Simulation summary

According to PBEsol ΔSCF on r2SCAN+rVV10 geometries, a surface Al atom (bonded to 4 O, and to O of the adsorbate; 2.4 Å below the adsorbate-free surface's top heavy atom) beside intact adsorbed H2O on bare a-Al$_{2}$O$_{3}$ (θ = 0.90 nm⁻²) (remark: one small patch, and a learned potential made the glass; at best metastable, as a reacted form is lower) has an Al 2p3/2 binding energy shift relative to the substrate peak of 0.35 eV.